DFT results

According to RPBE//r²SCAN+rVV10, the reaction C(CH3)3* → H* + CH2C(CH3)2(g) (β-hydride elimination; the group's β H atom goes to the Ga atom that bore the alkyl) at two bonded surface atoms (Ga-C(CH3)3 and bare As) on otherwise clean GaAs(110) (1.35 nm² cell) (remark: not checked against measurements; the surface rearranged as it relaxed) has a reaction energy (to the separated products) of 0.24 eV, a reaction energy (to the adsorbed products, before desorption) of 0.47 eV and a desorption energy of the gaseous product of -0.23 eV.